r2SCAN predicts that the (001) surface of CaBi2 in Cmcm (9.1 Å film) has a work function of 3.7 eV.
PBE predicts that a (100)-oriented tetragonal Hf$_{2}$SrBaO$_{6}$ surface in I$\bar{4}$2m, tetragonal (5.9 Å film) has a mean distance to the nearest neighbour of 2.116 Å, a distance between the film's outermost nuclei of 4.766 Å and a shortest distance between two atoms of 1.934 Å.
PBEsol predicts that orthorhombic SnGaAg$_{5}$Cu in Amm2, orthorhombic has an energy of formation of 0.0 eV/atom.
PBE gives a thin film exposing the (11$\bar{2}$0) face of SrGe$_{2}$ (about 8 Å thick, with Na for the outermost Sr) a mean distance to the nearest neighbour of 2.826 Å, a height between the outermost atoms of 6.780 Å and a distance from a replaced site to the nearest atom of the rest of the film of 3.501 Å.
PBE+D4 predicts that the (11-20) surface of CdZnTe2 in P3m1 (8.8 Å film) has a computed band gap of 1.8 eV.
LDA gives a (100)-oriented C54 TiSi$_{2}$ surface in Fddd, orthorhombic (6.0 Å film) a density of states within about 0.2 eV of the Fermi level of 0.731 states/eV per atom.
PBEsol predicts that a (100)-oriented tetragonal NiCoIrSi$_{6}$ surface in I4mm, tetragonal (5.7 Å film) has a computed band gap of 0.0 eV.
PBE gives trigonal Al$_{2}$CaSi$_{2}$ in P$\bar{3}$m1, trigonal an energy of formation of -0.3 eV/atom.